First-principles data

| compound | symmetry | system | theory | remark | initial-state La 3d binding-energy shift from the perfect crystal (mean over 2 atoms 3.1 Å from the defect's centre) [eV] | initial-state La 3d binding-energy shift from the perfect crystal (mean over 2 atoms 3.4 Å from the defect's centre, the 3rd highest in value of 3 sorts there) [eV] | initial-state La 3d binding-energy shift from the perfect crystal (one atom 3.4 Å from the defect's centre, the 2nd highest in value of 3 sorts there) [eV] | initial-state La 3d binding-energy shift from the perfect crystal (one atom 3.4 Å from the defect's centre, the highest in value of 3 sorts there) [eV] | initial-state La 3d binding-energy shift from the perfect crystal (mean over 2 atoms 3.5 Å from the defect's centre) [eV] | initial-state Al 2p binding-energy shift from the perfect crystal (mean over 2 atoms 3.7 Å from the defect's centre) [eV] |
|---|---|---|---|---|---|---|---|---|---|---|
| rhombohedral LaAlO3 | R-3c | Sn on Al's site, charge -1 | r2SCAN meta-GGA | such values missed their lab check, which had only other elements | -0.44 | -0.59 | -0.40 | -0.34 | -0.21 | -0.36 |